Computed values

bixbyite In2O3 in Ia-3, Ga on In's site next to Ti on In's site, charge +1, on the In site with 6 O at 2.13 to 2.23 Å, atom: O with 1 Ti at 1.86 Å and 2 In at 2.21 to 2.26 Å, 1.9 Å from the defect | r²SCAN ΔSCF (remark: such values missed their lab check) | O 1s core-level binding energy shift from the defect-free crystal 0.12 eV | O 1s initial-state CLS vs. defect-free bulk 0.28 eV | final-state relaxation contribution to the O 1s BE shift from the perfect-lattice value -0.16 eV
C in Fd-3m, Pt migration by the interstitial mechanism, path: the lowest for long-range travel, charge 0 | r2SCAN meta-GGA (remark: a rival form or path lies close; this method missed its lab check) | ΔP_min, lowest principal value of the transition-state elastic dipole tensor less the orientational average of the ground-state one (P > 0 for expansion) -18.2 eV | middle eigenvalue of ΔP = P_saddle − ⟨P_ground state⟩, with ⟨ ⟩ the average over orientations (positive for lattice expansion) -4.9 eV | highest principal value of the activation elastic dipole tensor (saddle point minus orientation-averaged ground state, positive for expansion) 33.2 eV
aqueous conversion of [Fe(C4H4O6)(OH)(H2O)4]⁻ (octahedral, quintet, ligand bound by 1 carboxyl O, protonated at alcohol O ×2) to [Fe(C4H4O6)(OH)(H2O)3]⁻ (trigonal bipyramidal, quintet, ligand bound by 1 carboxyl O, protonated at alcohol O ×2), balanced by liquid water; ligand, in any protonation state: L-tartrate | ωB97M-V/SMD//B3LYP-D4 with 12 explicit outer waters and a learned potential's vibrations (remark: not checked against measurements; unsure by about 10 kJ/mol) | standard-state Gibbs free energy change (25 °C) 11.0 kJ/mol
otherwise H-covered Ge(001)-2×1, reaction Ga(C2H5)2* → GaH(C2H5)* + C2H4(g) (β-hydride elimination; the group's β H atom goes to the Ga atom that bore the alkyl) at the two atoms of one dimer (Ge-Ga(C2H5)2 and Ge-H), 2.56 nm² cell | ωB97M-V//r²SCAN+rVV10 (remark: not checked against measurements) | energy barrier 1.55 eV | reverse activation barrier measured from the adsorbed final state 0.67 eV | overall activation energy, largest rise from any state to a later one, with desorption included 1.55 eV
wurtzite AlN, hafnium incorporated on the aluminum sublattice adjacent to silicon incorporated on the aluminum sublattice, in the q = 0 charge state | r2SCAN meta-GGA (remark: such values missed their lab check, which had only other elements) | initial-state chemical shift of the aluminum 2p binding energy for one atom 2.4 Å from the centre of the defect, referenced to the perfect lattice -0.02 eV | initial-state chemical shift of the aluminum 2p binding energy for one atom 2.7 Å from the centre of the defect, referenced to the perfect lattice 0.27 eV | Al 2p binding-energy shift from the defect-free crystal in the initial-state approximation (average of 3 atoms 3.4 Å from the defect center) 0.09 eV | initial-state chemical shift of the aluminum 2p binding energy for one atom 3.5 Å from the centre of the defect, referenced to the perfect lattice -0.02 eV | initial-state chemical shift of the aluminum 2p binding energy for one atom 4.1 Å from the centre of the defect, referenced to the perfect lattice -0.15 eV | initial-state chemical shift of the aluminum 2p binding energy for one atom 5.2 Å from the centre of the defect, referenced to the perfect lattice 0.22 eV
nitrided SiO2 on Si(001), O atom (bonded to 2 Si at 1.61 to 1.65 Å with an angle of 148°; 1.9 Å from the defect's centre; 0.3 Å into the amorphous SiO2 from the interface) at a regular Si-Si bond with added H and OH (charge 0; 1.0 Å into the Si from the interface) in a stack | HSE06 ΔSCF (remark: atoms' shifts narrowly missed their lab check; one small model of the interface) | O 1s CLS vs. mean BE inside defect-free a-SiO2 -0.62 eV
one additional H atom incorporated in an amorphous Ru37Ta37N26 matrix, not ZPE-corrected, mean across cells | RPBE on rescaled r²SCAN geometries (remark: not checked against measurements; for H in metallic glasses such barriers are mostly above the measured ones; a learned potential made the glass) | Ea,perm (per atom, vs. H2 gas) 0.57 eV | diffusion activation energy ED 0.71 eV
clean palladium (111) surface, ordered monolayer of the amine C8H19N (R-NH2 → RNH2*, R = octyl), molecular coverage 5.09 nm⁻², 1 per periodic cell | optB88-vdW on rev-vdW-DF2 geometries (remark: not checked against measurements; r2SCAN+rVV10's magnetism here may be an artefact; noisy by about 0.05 eV) | bare-surface work function Φ0 5.59 eV
beta-Si3N4, bismuth incorporated on the silicon sublattice, charge 0, spin 1/2, about Cs symmetry, nucleus: N with 2 Si at 1.68 to 1.69 Å and 1 Bi at 2.09 Å, 3.48 Å from the atom with the most spin | PBEsol on HSE06 geometries (remark: this charge is never the stable one) | ¹⁴N Fermi contact hyperfine constant 32.3 MHz | axial part b of the ¹⁴N hyperfine interaction (A∥ = a_iso + 2b) 7.50 MHz | ¹⁴N NQCC -2.46 MHz | net spin within the atom's Voronoi cell 0.139 electrons
GaN(10-10), with one NH2 on each top Ga and one H on each top N, O atom (in CO; bonded to C; accepting an H bond from N) of reacted CO (turned into CH2NO (with NH2 from the slab, on Ga)), coverage 1.01 per nm² | PBEsol ΔSCF on r²SCAN+rVV10 geometries (remark: its lab check passed, but had no case like this; other products may be lower) | binding energy Eb of the oxygen 1s level with respect to the vacuum level of the surface without adsorbates (calibrated to one measured line) 535.43 eV
Ni1 Si2 in Fm-3m, No. 225, F bound to the Ni vacancy, F–Si coordination 2, one Si shifted from its own site onto the Ni sublattice, vacancy formation included, F supplied by HF giving off H2, removed Ni referenced to the element | r²SCAN+rVV10 on rescaled r²SCAN geometries (remark: not checked against measurements) | heat of solution without zero-point correction 4.10 eV | solution energy including r2SCAN zero-point energy 4.04 eV
Cl/Al(110) at a coverage of 4.4 atoms/nm², recoil ejection of AlCl from the surface, kick along the outward normal to the group fragment of 1 Al and 1 Cl as a whole with ligands that it shared with its neighbours, which has 7 Al-Al, 1 Al-Cl and 1 Cl-Al bonds to the surface and whose Al lies 2.12 Å below the highest atom, 0.90 nm² cell at 0 K | r²SCAN molecular dynamics (remark: not checked against measurements) | outward kinetic energy left to the fragment of 1 Al and 1 Cl once it has escaped (estimated after a recoil of 3.208 eV) 0.04 eV | outward kinetic energy left to the fragment of 1 Al and 1 Cl once it has escaped (estimated after a recoil of 3.463 eV) 0.31 eV | outward kinetic energy left to the fragment of 1 Al and 1 Cl once it has escaped (estimated after a recoil of 4.321 eV) 1.12 eV
elementary step CH2NH2* → CH2NH* + H* on the Al/Cu-terminated η2-CuAl(001) surface, with cell axes ordered b < c < a | harmonic transition-state theory on r²SCAN+rVV10//rev-vdW-DF2 (remark: the same calculation in rev-vdW-DF2 missed its lab check on barriers) | 200 °C forward rate constant, log10(k/s⁻¹) 1.2 | 300 °C forward rate constant, log10(k/s⁻¹) 3.3 | 400 °C forward rate constant, log10(k/s⁻¹) 4.8 | log10 of the backward rate constant in site⁻¹ s⁻¹ at 300 °C and unit coverages 5.4
amorphous In-Ga-Zn oxide (In:Ga:Zn = 1:1:4), O atom (bonded to 2 In and 2 Zn; 2.76 Å from the defect) (the lower in coupling of 2 such) at an O vacancy holding two H (charge 0; as two H on metals; the missing O was bonded to 2 In and 2 Zn; nearest metals In at 2.0 Å, Zn at 2.1 Å, Zn at 2.2 Å, In at 2.9 Å and Ga at 3.1 Å) | LAK on r²SCAN geometries (remark: such values missed their lab check; a learned potential made the glass) | ¹⁷O quadrupole coupling constant (C_Q) 1.94 MHz
anatase TiO2 (I41/amd) with Sb/(Sb+Ti) = 6.25% (1.8×10²¹ cm⁻³), neutral dopants arranged periodically, fixed undoped r2SCAN cell, without spin-orbit interaction | r2SCAN meta-GGA (remark: not checked against measurements) | rms electron–impurity matrix element times supercell volume at momentum transfer 0.66 Å⁻¹, 0.12 eV from the band edge 39 eV Å³
a single O adatom on Re(0001) | transition-state theory on r²SCAN+rVV10 (remark: this method missed its lab check on barriers) | rate constant k_hop(25 °C) per path, easiest direction 0.0069 s⁻¹ | rate constant k_hop(100 °C) per path, easiest direction 7.8 s⁻¹ | rate constant k_hop(250 °C) per path, easiest direction 23000 s⁻¹ | rate constant k_hop(400 °C) per path, easiest direction 2e+06 s⁻¹
the reaction CH3* + O* → CH2* + OH* on Ir(100) | harmonic transition-state theory on rev-vdW-DF2 (remark: this method missed its lab check on barriers; a lower minimum lies just before the saddle) | log10 of the forward rate constant in s⁻¹ at 200 °C, per site at unit coverages 5.8 | log10 of the forward rate constant in s⁻¹ at 300 °C, per site at unit coverages 7.0 | log10 of the forward rate constant in s⁻¹ at 400 °C, per site at unit coverages 7.9
amorphous In-Ga oxide (In:Ga = 2:1), In atom (with a share of the trapped electrons; neighbours O at 2.10, 2.29, 2.37 and 2.45 Å; H at 2.22 Å; nearest metal Ga at 2.71 Å; 1.76 Å from the defect) at an O vacancy with one H 2.8 Å away (charge -1; as H on metal; the missing O was bonded to 2 In and 2 Ga; the metals nearest to the vacant site are In at 1.8 Å, Ga at 1.9 Å, In at 2.2 Å, Ga at 2.5 Å and Ga at 3.6 Å) | HSE06 on r²SCAN geometries (remark: such values missed their lab check, which had only other elements; a learned potential made the glass; metals trap two of the electrons, and in HSE06 such forms are almost never as stable as charge +1; includes a lasting rearrangement of the glass) | ¹¹⁵In NQCC (C_Q) -456 MHz | quadrupolar asymmetry 0.21
Hf-doped wurtzite AlN with Hf on 6.25% of cation sites and charge-compensating vacancies on 2.08% of cation sites, (0001) film with εxx = εyy = +3% in the film plane, one Al44Hf3N48 SQS supercell, all dipoles reversed together via the layered hexagonal structure | r²SCAN+rVV10 (remark: not checked against measurements) | activation barrier for ferroelectric switching 163.1 meV per formula unit | ΔE between final and initial polarization states, E_final − E_initial, with dopants kept on their original sites 1.3 meV per formula unit | spontaneous polarization Ps (half the switched charge along c) 113.2 μC cm⁻²
H-covered Si(001)-2×1, strained by −1.5% in its plane, neutral In atom on Si's site, 2.29 nm² cell | RPBE//r²SCAN+rVV10 (remark: r2SCAN+rVV10 missed its lab check) | segregation energy from the ninth atomic layer to the top atomic layer (negative if favourable) -0.52 eV | segregation energy L9 → L2, negative if segregation is favoured -0.23 eV | E_seg from layer 9 to layer 3 between dimer rows, negative if favourable -0.41 eV | energy to move the atom from the ninth to the third atomic layer below a dimer row, negative if favourable 0.07 eV | E_seg from layer 9 to layer 4 between dimer rows, negative if favourable -0.28 eV | segregation energy L9 → L4 (under a dimer row), negative if segregation is favoured 0.24 eV
solid Ti2(C8H13O3)2(OiPr)6 (C8H13O3 has SMILES CC([O-])=CC(=O)OC(C)(C)C), molecular crystal, space group P-1, 2 formula units per primitive cell, hypothetical packing copied from the Zr analogue | rev-vdW-DF2 | average Ti-O bond distance 1.982 angstrom | average Ti-Ti separation across bridges 3.254 angstrom | minimum intermolecular C–H distance 2.62 angstrom | minimum intermolecular O–H distance 2.45 angstrom | minimum intermolecular H–H distance 2.19 angstrom
otherwise clean silicon(001) with the 2×1 reconstruction, reaction F* + H* → HF(g) (recombinative desorption) at neighbouring atoms of two dimers in one row (Si-F and Ge-H), periodic cell with a 2.36 nm² cross section | r²SCAN+rVV10 (remark: its k-points omit Γ, so the gap may be too wide; the reference surface relaxed to a lower form) | energy of the slab's highest occupied state with respect to vacuum prior to reaction -5.33 eV | energy of the slab's lowest unoccupied state relative to the vacuum level before reaction -4.74 eV | highest occupied orbital energy E_HOMO of the reacted slab (vacuum level at zero, any gaseous product desorbed) -5.34 eV
amorphous Ga-Zn oxide (Ga:Zn = 5:1), O atom (of a hydroxyl; neighbours Ga at 1.91 Å (which has 4 O), Ga at 1.94 Å (5 O); H at 0.970 Å; 0.97 Å from the defect) at interstitial H (charge +1; as a hydroxyl; nearest metals Ga at 2.4 Å, Ga at 2.5 Å, Ga at 2.9 Å, Ga at 3.0 Å and Ga at 3.0 Å) | LAK ΔSCF on r²SCAN geometries (remark: a learned potential made the glass; without the cell's charged background, about 0.2 eV higher per unit of positive charge) | O 1s core-level shift (CLS) from the mean O binding energy in the pristine film 1.83 eV
one C atom replacing O in the vicinity of the bixbyite-type In2O3(001)/amorphous Al2O3 interface, 2.5 Å inside the bixbyite In2O3 layer, measured from interface 1 | TASK (remark: one site in one model; includes a wider rearrangement of the stack; the same calculation in HSE06 missed its lab check) | +4/+2 thermodynamic transition level with respect to the VBM of bixbyite In2O3 1.54 eV